We ran DFT-HSE06 on the Ir_Pb defect in B1 PbS (3.7% Ir) (remark: doubtful: the step to a band edge, which was taken from another method's bands, may not hold here) and found that its computed widest gap near the Fermi level is 1.054 eV. Experiment gives undoped PbS (Fm-3m) a band gap of 0.42 eV (300 K).
When F9 Mn1 Ti2 (P3̄m1) is calculated with r2SCANh, the computed widest gap near the Fermi level is 2.268 eV and the largest spin moment on one atom is 4.629 μB.